DFT results

[r²SCAN+rVV10] C₂H₄ adsorbed on the clean In₀.₅Ga₀.₅As(110) surface, adsorbed without dissociation, 0.69/nm² (remark: the alloy is an ordered stand-in): shortest interfacial C-In bond, adsorbate C to substrate In = 2.79 angstrom, maximum change in C–C bond length upon adsorption = 0.014 angstrom, largest change in C-H bond length on adsorption = 0.001 angstrom